Q: What does Hartree-Fock give for ClFYb [No. 129] (remark: 4f levels left out)?
A: The median of the optical transition energies is 20.54 eV.